Task: estimate the LAK result for BeZnI3Br (space group P1) (remark: doubtful: it includes the strain energy of another functional's geometry).
Answer: excess enthalpy over a mechanical mixture of I222 BeZnI4 and I222 BeZnBr4 4.078 meV atom⁻¹